Within PBEsol, at 300 K with vibrations, ScPdSn (#190) is found to have a PBEsol volume at 300 K including vibrational effects of 19.17 Å^3/atom.

CsTaSeF4 (P4/m) was studied in r2SCAN+rVV10, where its heat of formation equals -2.90 eV per atom.